First-principles data

RbEuO<sub>2</sub> [R-3m] was studied in DFT-r2SCAN, where its Rb RMS displacement per axis at 298 K equals 0.115 Å, its Eu RMS displacement per axis at 298 K equals 0.073 Å and its O RMS displacement per axis at 298 K equals 0.091 Å.